Simulation summary

1. Si(100)-(2×1), with one H on each dimer atom, band of the Si-H stretch of SiH bonded to three Si (one mode per cell) at the reacting site after the step Si-H* + HfBr4 → Si-HfBr3* + HBr, 1.2 nm² cell: PBEsol (remark: the product may have lower forms) d_avg of the bonds involved in the stretching mode 1.506 angstrom
2. InP in #216, stretched along [110], otherwise unconstrained: RPBE true stress in tension at 1% strain 0.79 GPa, true stress in tension at 2.5% strain 1.91 GPa, true stress in tension at 5% strain 3.63 GPa, true stress in tension at 7.5% strain 5.11 GPa, true stress in tension at 10% strain 6.38 GPa, true stress in tension at 12.5% strain 7.43 GPa
3. SiF3I_ads → SiF2I_ads + F_ads on silicon-terminated CoSi2(111): harmonic transition-state theory on RPBE//rev-vdW-DF2 (remark: a lower path, on which other bonds change too, may exist; the reactant is unbound in this method, so this means little) log10(kf/s⁻¹) at 200 °C -1.9, log10(kf/s⁻¹) at 300 °C 0.5, log10(kf/s⁻¹) at 400 °C 2.3
4. hydroxylated monoclinic ZrO2(-111), with 4.5 bridging OH per nm², surface O atom (bonded to H and Zr; accepting an H bond from O; 0.8 Å above the adsorbate-free surface's top heavy atom) beside intact adsorbed EtOH, coverage 0.75 per nm²: HSE06 ΔSCF on r2SCAN+rVV10 geometries (remark: its lab check passed, but had no case like this; a bond of the surface opens) binding energy Eb of the oxygen 1s level with respect to the vacuum level of the surface without adsorbates (calibrated to one measured line) 535.77 eV, O 1s chemical shift referenced to the substrate's own O 1s line 1.13 eV
5. a-In-Ga-O (cation ratio In:Ga = 1:1), Ga atom (bonded to 5 O at 1.85 to 2.18 Å), pristine structure from quench run 2: HSE06 on r2SCAN geometries (remark: such values missed their lab check; a learned potential made the glass; the sign means little, as η is near 1) C_Q (e²qQ/h) of ⁷¹Ga -22.4 MHz
6. polar orthorhombic Hf0.5Zr0.5O2 (space group Pca2_1) with 6.25% of the cations replaced by Gd and 3.12% of the anions replaced by F, zero external stress, random alloy modelled by one Hf15Zr15Gd2O62F2 SQS: r2SCAN+rVV10 average transverse effective charge Z*T of Gd 4.03 e, average transverse effective charge Z*T of Hf 5.22 e, average transverse effective charge Z*T of Zr 5.30 e, average transverse effective charge Z*T of O -2.62 e, average transverse effective charge Z*T of F -1.57 e
7. wurtzite GaN with Sc on 16.7% of the cation sites, (0001) film at +1% biaxial strain, one quasi-random Ga40Sc8N48 cell: r2SCAN+rVV10 calculated density 5.545 g/cc, effective frequency of polar phonons polarized perpendicular to c 535 cm-1, ω_eff,∥ of the polar phonons (∥ c) 488 cm-1
8. In4AsP3 in P-43m, interstitial Ta, an ordered alloy: DD-RSH-CAM (remark: a lower state may be missing; this method missed its lab check on levels) E_ZPL (hole capture, initial charge +2) 0.67 eV, lattice reorganization energy λ (h⁺ capture, initial q = +2) 0.42 eV, mean phonon energy ħω for hole capture at q = +2 19 meV, lower bound on the electron–phonon coupling strength (Huang–Rhys S) for hole capture at defect charge +2 22.0, classical barrier ΔEb for non-radiative hole capture in the +2 charge state 0.04 eV